DFT results

compound & case & theory & remark & result \\
\hline
NO* on O-precovered Rh(111), 9.9 O nm⁻² & supercell area of 1.01 nm² & r2SCAN+rVV10//rev-vdW-DF2 & the same calculation in rev-vdW-DF2 missed its lab check on clean surfaces; the layer rearranges into a higher form than its reference, and a lower one may exist; the search may have missed a lower arrangement of the layer; the slab's lower magnetic state isn't used & adsorption energy (negative if bound) -1.84 eV; change in adsorption energy from the clean surface (positive if weaker) 0.92 eV \\
B2H6 adsorbed on fluorinated bixbyite Y2O3(111), with 3.1 bridging F per nm² & coverage 0.52 per nm², intact & rev-vdW-DF2//r2SCAN+rVV10 & not checked against measurements; at best metastable, as a reacted form is lower in r2SCAN+rVV10 & adsorption energy (negative if bound) -0.45 eV \\
SF6 adsorbed on bare Pd(111) & coverage 0.95 per nm², intact & vdW-DF2 & the same calculation in r2SCAN+rVV10 missed its lab check & adsorption energy (negative if bound) -0.26 eV \\
SiH2Cl2 adsorbed on Si-terminated TaSi2(10-12) precovered with 3.9 N(CH3)2 per nm² & 1.53 nm² cell & r2SCAN+rVV10//rev-vdW-DF2 & the same calculation in rev-vdW-DF2 missed its lab check on clean surfaces; an adsorbed state may be short-lived; it may split as it lands & adsorption energy (negative if bound) -0.38 eV \\
Zr(NMe2)4 adsorbed on hydroxylated wurtzite ZnO(0001), with 5.6 bridging OH per nm² & non-dissociative adsorption, θ = 0.92 nm⁻² & ωB97M-V//r2SCAN+rVV10 & not checked against measurements; the slab has an unscreened polarization field; a bond of the surface opens & adsorption energy (negative if bound) -3.49 eV \\
SiMe3(NMe2) adsorbed on β-Si3N4(10-10) with 4.5 NH2 and 4.5 NH per nm² & non-dissociative adsorption, θ = 0.76 nm⁻² & HSE06-D3//r2SCAN+rVV10 & not checked against measurements & adsorption energy (negative if bound) -0.80 eV \\
Co(EtCp)2 adsorbed on Si-terminated CoSi2(111) precovered with 4.7 I per nm² & supercell area of 1.49 nm² & rev-vdW-DF2 & this method missed its lab check on clean surfaces; includes a transfer of charge that depends on the cell, and is probably overstated & adsorption energy (negative if bound) -1.55 eV; change in adsorption energy from the clean surface (positive if weaker) 0.29 eV \\
Ir(C2H4)2(acac) adsorbed on Ir(211) precovered with 6.6 CH3 per nm² & 1.82 nm² cell, acac: acetylacetonate & r2SCAN+rVV10//rev-vdW-DF2 & the same calculation in rev-vdW-DF2 missed its lab check on clean surfaces & adsorption energy (negative if bound) -0.89 eV \\